formula  space group  case  functional  remark  result
near-interface V_O for SiO$_{2}$ on the polar c-plane faces of 4H-SiC  -  3.4 Å into the amorphous SiO$_{2}$ from interface 1, the Si face (0001) of 4H-SiC against SiO$_{2}$, site bonded to 2 Si  DFT (r2SCAN)  one site in one model; shallow levels aren't counted  most stable defect charge state at the valence-band edge of 4H-SiC 2 e; stable charge q for a Fermi energy at the 4H-SiC conduction-band edge 0.00 e
an adlayer of N(CH3)2 on Si-terminated IrSi(011) (axes b < a < c)  -  1.57 nm² cell  rev-vdW-DF2  not checked against measurements  average formation energy per adsorbate at a coverage of 4.4 nm⁻², relative to gas-phase CH$_{4}$, NH$_{3}$ and H$_{2}$ 0.84 eV; average formation energy per adsorbate at a coverage of 5.1 nm⁻², relative to gas-phase CH$_{4}$, NH$_{3}$ and H$_{2}$ 0.92 eV
gaseous CrOCl  -  name: chlorooxochromium  binary-encounter-Bethe (BEB) theory on Hartree-Fock orbitals with an ωB97M-V threshold  not checked against measurements; its ionization threshold is unsure; Hartree-Fock's electronic state may differ from DFT's  total ionisation cross section σ$_{ion}$ for 10 eV electrons 0.0193 Å²; total ionisation cross section σ$_{ion}$ for 12 eV electrons 0.109 Å²; total ionisation cross section σ$_{ion}$ for 15 eV electrons 0.921 Å²; total ionisation cross section σ$_{ion}$ for 20 eV electrons 2.56 Å²; total ionisation cross section σ$_{ion}$ for 30 eV electrons 4.83 Å²; total ionisation cross section σ$_{ion}$ for 50 eV electrons 6.80 Å²
bare NiSi(010), in the setting Pnma, whose b is the shortest axis  -  Cl atom (bonded to Mo, and to Si of the surface; one of 2 alike) of intact adsorbed MoOCl4, coverage 0.89 per nm²  RPBE ΔSCF on r2SCAN+rVV10 geometries  its lab check passed, but had no case like this; the thin slab distorts; the surface is metastable, as it has a lower form; at best metastable, as a reacted form is lower  binding energy of the Cl 2p3/2 photoemission line (zero at the Fermi level, calibrated using one measured line) 199.01 eV
gaseous RuF2(CO)4⁻  -  doublet, in loosely held pieces, anion of: tetracarbonyldifluororuthenium  ωB97X-D3(BJ)  -  Hirshfeld charge on Ru 0.34 e; Hirshfeld atomic charge of each F -0.41 e; Hirshfeld ρ$_{s}$(Ru) 0.60; integrated spin density on each F atom (Hirshfeld partitioning) 0.03
NiAl (nickel monoaluminide)  Pm$\bar{3}$m, #221  tensile axis [111], superimposed isotropic tension held at 2 GPa, remaining stresses relaxed, with the hydrostatically expanded crystal as the stress and strain reference  RPBE  -  true stress at 1% tensile strain 2.40 GPa; true stress at 2.5% tensile strain 5.55 GPa; true stress at 5% tensile strain 9.91 GPa; true stress at 7.5% tensile strain 13.2 GPa; true stress at 10% tensile strain 15.6 GPa
(Mg, Zr)-codoped GaN in the rocksalt structure (8.33% and 8.33% of cation sites, respectively)  -  fully relaxed, single Ga$_{40}$Mg$_{4}$Zr$_{4}$N$_{48}$ SQS  HSE06 on r2SCAN+rVV10 geometries  the same calculation in r2SCAN+rVV10 missed its lab check  energy difference from the wurtzite phase, E − E$_{wurtzite}$ 683.5 meV per formula unit
gas-phase dissociative ionization e⁻ + FeMe → Fe⁺ + CH3 + 2 e⁻  -  -  B2GP-PLYP-D3(BJ)//ωB97X-D3(BJ)  not checked against measurements; spin-contaminated; a ground state's spin is unsure  thermodynamic threshold energy at 0 K 9.25 eV